First-principles data

Ca2BeN2 (space group P21/c)
functional: r2SCAN
bulk elastic modulus: 60 GPa

Mo3Se4 (space group P63/m)
functional: r²SCAN+rVV10
bulk elastic modulus: 73 GPa

Sc11W12SbO48 (space group P2/m)
functional: r²SCAN+U
remark: the magnetic order is undecided
maximum magnetic moment on an individual atom: 0.45 μB
magnetization: 0.16 T
energy gain of the FM state over the most stable alternative spin configuration: -2 meV per magnetic atom

BaCdAsF (space group P4/nmm)
functional: HSE06
computed minimum direct energy gap: 1.65 eV

HfCuSiAs (112) (space group P4/nmm)
functional: r2SCAN
remark: on (112), O next to Hf, H to Hf and Si
ΔE‡_diss(H2O*, r²SCAN): 0.46 eV
TS energy for H2O bond scission calculated with the r2SCAN meta-GGA: -0.594 eV
energy of dissociatively adsorbed H2O with adjacent fragments, using the r²SCAN functional: -1.82 eV

HfIr7N16 (space group P1)
functional: r2SCAN
shear modulus: 171 GPa
Young modulus: 437 GPa

tetragonal CsPb2Cl5 (space group I4/mcm)
functional: r²SCAN+rVV10
calculated density: 5.08 g/cm3
energy above the lowest-energy combination of other phases: -20 meV/atom
atomisation energy per atom: 3.40 eV atom⁻¹

NaInO2 (space group R-3m)
functional: r2SCAN
calculated density: 5.70 g/cm3
energy above the lowest-energy combination of other phases: -171 meV/atom
atomisation energy per atom: 4.17 eV atom⁻¹

Zr2Be2In (0001) (space group P-3m1), sites: 2
functional: RPA, on RPBE's structures
RPA adsorption energy of CO: -3.51 eV

Ba2O (001) (space group P4/nmm)
functional: r2SCAN
E_surf: 0.2 J m⁻²

SiSe (space group Cmc21)
functional: HSE06
total magnetic moment per atom: 0.0 μB per atom

AgIn4GaSe8 (space group P-42m)
functional: r²SCAN+rVV10
total magnetic moment per atom: 0.0 μB per atom